According to r2SCAN+U, CaLaBiFeO6 (space group Pc) has a per-axis rms displacement of Ca atoms from equilibrium at 298 K of 0.094 angstrom, a per-axis rms displacement of La atoms from equilibrium at 298 K of 0.081 angstrom, a per-axis rms displacement of Bi atoms from equilibrium at 298 K of 0.067 angstrom, a per-axis rms displacement of Fe atoms from equilibrium at 298 K of 0.068 angstrom and a per-axis rms displacement of O atoms from equilibrium at 298 K of 0.096 angstrom.
According to DFT (r2SCAN), BaBiPtO6 (space group P312, #149) has a per-axis rms displacement of Ba atoms from equilibrium at 298 K of 0.106 angstrom, a per-axis rms displacement of Bi atoms from equilibrium at 298 K of 0.090 angstrom, a per-axis rms displacement of Pt atoms from equilibrium at 298 K of 0.084 angstrom and a per-axis rms displacement of O atoms from equilibrium at 298 K of 0.114 angstrom.
At the DFT (r2SCAN) level, Tb3Au3Sb4 (space group I-43d) shows a per-axis rms displacement of Tb atoms from equilibrium at 298 K of 0.093 angstrom, a per-axis rms displacement of Au atoms from equilibrium at 298 K of 0.095 angstrom and a per-axis rms displacement of Sb atoms from equilibrium at 298 K of 0.084 angstrom.
According to r2SCAN+rVV10, Ba2Bi2S5 (space group C2/m, #12) has a per-axis rms displacement of Ba atoms from equilibrium at 298 K of 0.120 angstrom, a per-axis rms displacement of Bi atoms from equilibrium at 298 K of 0.111 angstrom and a per-axis rms displacement of S atoms from equilibrium at 298 K of 0.122 angstrom.
At the DFT (r2SCAN) level, SrAlTaO5 (space group C2/c, #15) shows a per-axis rms displacement of Sr atoms from equilibrium at 298 K of 0.101 angstrom, a per-axis rms displacement of Al atoms from equilibrium at 298 K of 0.065 angstrom, a per-axis rms displacement of Ta atoms from equilibrium at 298 K of 0.060 angstrom and a per-axis rms displacement of O atoms from equilibrium at 298 K of 0.084 angstrom.
According to DFT (r2SCAN), Sc2Co21B6 (space group Fm-3m, #225) has a per-axis rms displacement of Sc atoms from equilibrium at 298 K of 0.068 angstrom, a per-axis rms displacement of Co atoms from equilibrium at 298 K of 0.067 angstrom and a per-axis rms displacement of B atoms from equilibrium at 298 K of 0.079 angstrom.
At the DFT (r2SCAN) level, La2Fe2O3S2 (space group I4/mmm, #139) shows a per-axis rms displacement of La atoms from equilibrium at 298 K of 0.075 angstrom, a per-axis rms displacement of Fe atoms from equilibrium at 298 K of 0.099 angstrom, a per-axis rms displacement of O atoms from equilibrium at 298 K of 0.098 angstrom and a per-axis rms displacement of S atoms from equilibrium at 298 K of 0.093 angstrom.
At the DFT (r2SCAN) level, Gd3(BO3)2F3 (space group C2/c) shows a per-axis rms displacement of Gd atoms from equilibrium at 298 K of 0.069 angstrom, a per-axis rms displacement of B atoms from equilibrium at 298 K of 0.072 angstrom, a per-axis rms displacement of O atoms from equilibrium at 298 K of 0.080 angstrom and a per-axis rms displacement of F atoms from equilibrium at 298 K of 0.103 angstrom.